Simulation summary

[HSE06+BSE] TaLaO₄ (space group Cmc2₁) (remark: doubtful): exciton binding energy (lowest direct state) = 0.431 eV, index of refraction n at a wavelength of 589 nm accounting for electron-hole attraction = 2.243
[G0W0+BSE] zinc-blende InP (space group F-43m), (110) surface, 6.2 Å film: exciton binding energy (lowest direct state) = 0.669 eV
[G0W0+BSE] SrI₂ (space group R3̄m), sheet, 1L: exciton binding energy (lowest direct state) = 1.645 eV, excitation energy of the lowest-lying bright excitonic state = 5.899 eV
[HSE06+BSE] Na2PdH6 (space group Fm-3m), (111) surface, 4.2 Å film: exciton binding energy (lowest direct state) = 2.264 eV
[HSE06+BSE] PtSnO₄ (space group C2/m), sheet, 1L: exciton binding energy (lowest direct state) = 1.939 eV, excitation energy of the lowest-lying bright excitonic state = 2.717 eV
[G0W0+BSE] PbS₂(010) surface (space group Pnnm), 10.5 Å thick film: exciton binding energy (lowest direct state) = 0.405 eV, excitation energy of the lowest-lying bright excitonic state = 1.269 eV
[HSE06+BSE] fluorite CaF₂: exciton binding energy (lowest direct state) = 1.397 eV, lowest photon energy hν with α ≥ 10 μm⁻¹ = 7.917 eV, reflectance (589 nm) = 3.983 %, index of refraction at 589 nm = 1.499, index of refraction at 193 nm = 1.679, extinction coefficient κ (λ = 193 nm) = 0.000; vs experiment: exciton binding energy 1 eV (single crystal, from exciton peak to conduction band bottom, spectra accuracy about 0.6 eV, X-ray emission/quantum yield spectra), refractive index 1.4338 (polycrystal, at 589 nm, 297 K, hot-pressed, 99.998% dense, spectrometer)
[HSE06+BSE] CdI2 (space group R-3m), sheet, 1 layer: exciton binding energy (lowest direct state) = 1.140 eV, excitation energy of the lowest-lying bright excitonic state = 2.965 eV
[G0W0+BSE] NaBaBO3 (space group C2/m): exciton binding energy (lowest direct state) = 0.781 eV, index of refraction n at a wavelength of 589 nm accounting for electron-hole attraction = 1.791
[HSE06+BSE] ZrKO₃ (space group C2/m): exciton binding energy (lowest direct state) = 1.756 eV, excitation energy of the lowest-lying bright excitonic state = 3.671 eV, index of refraction n at a wavelength of 589 nm accounting for electron-hole attraction = 2.030
[HSE06+BSE] MgRb₂Cl₂Br₂(001) surface (space group I4/mmm), 8.4 Å thick film: exciton binding energy (lowest direct state) = 1.548 eV, excitation energy of the lowest-lying bright excitonic state = 4.121 eV
[HSE06+BSE] Sr3As2 (space group P-3m1), (0001) surface, 6.7 Å film: exciton binding energy (lowest direct state) = 0.572 eV, excitation energy of the lowest-lying bright excitonic state = 1.608 eV